First-principles data

compound	space group	system	method	result	observed
GeSiO4	Pmn21	-	DFT-PBEsol	volume 8.6 Å³ per atom	-
CsTlClI	P4mm	(110) surface, 14.1 Å film	PET-OMat-S (machine-learned potential)	surface energy 0.06 J/m²	-
β-CSi	-	$\mathrm{He_{i}}$ (q = 0) defect, 54-atom cell	HSE06@PBE	calculated widest gap near the Fermi level 2.427 eV; calculated gap between filled and empty levels 2.427 eV	undoped CSi (β (cubic, diamond-type), F-43m): band gap = 2.2 eV
Ge$_{3}$Si$_{7}$Sn$_{2}$	P3m1, no. 156	$\mathrm{Ge_{Si}}$ (q = 0) defect (site 7 of 7), 36-atom cell	DFT-PBEsol	density of states within about 0.4 eV of the Fermi level 0.129 states/eV per atom	-
Al$_{4}$Co$_{3}$Pt	P4/mmm, no. 123	-	SevenNet-l3i5 (machine-learned potential)	bulk modulus 183 GPa	-
NbW	Cmmm, no. 65	(010)-oriented surface, 15.9 Å film	DFT-PBE	density of states within about 0.2 eV of the Fermi level 0.807 states/eV per atom	-
Al$_{4}$MoTi	Amm2, no. 38	-	r²SCAN+rVV10	density of states within about 0.4 eV of the Fermi level 0.569 states/eV per atom	-
face-centered cubic Mg	-	(311)-oriented surface, 8.1 Å film	EAM (force field)	surface energy 0.45 J/m²	Mg (P63/mmc): mean surface energy = 0.79 J/m²
WSSe	P-3m1	N substituting for S, under +1.5% of biaxial strain in the (0001) plane (on the ordered crystal's own axes), 1 in 8	PBE+D3(BJ)	lattice constant a 3.264 Å; lattice constant c 12.35 Å; mean distance from the doped site to its 3 nearest neighbours 2.019 Å; change in volume per atom -0.440 %	-
CaNi2Ge2	I4/mmm	(100) surface, 4.0 Å film	DFT-PBE	work function 3.71 eV	-
CuO	P4$_{2}$/mmc, no. 131	-	DFT-PBE	lattice constant a 2.952 Å; lattice constant c 5.161 Å; density 5.873 g/cm³; mean distance to the nearest neighbour 1.960 Å; shortest distance between two atoms 1.960 Å	CuO (monoclinic, C2/c): density = 6.4 g/cm³ (298 K)
B2 BrCs	-	(110)-oriented surface, 9.0 Å film	DFT-PBEsol	surface energy 0.15 J/m²	-
AlAs$_{2}$In$_{2}$P	Imm2, no. 44	(010)-oriented surface, 18.7 Å film	HSE06@PBE	ionization potential 5.29 eV	-
Al$_{6}$TaTi	P4/mmm, no. 123	$\mathrm{V_{Al}}$ (q = 0) defect (next to 8 Al and 4 Ta), 32-atom cell	DFT (LDA)	density of states within about 0.4 eV of the Fermi level 0.442 states/eV per atom	-
wurtzite AlN	P63mc	(11-20) surface, 9.4 Å film	SCAN	ionization potential 6.09 eV	AlN (P63mc): ionisation energy = 9.5 eV (air-exposed epitaxial film, unchanged after sputter and anneal, synchrotron ARUPS)
PbSiGe3C5	R3m	-	DFT-PBEsol	energy of mixing from PbSi4C5 and PbGe4C5 in the R3m structure 10.39 meV/atom	-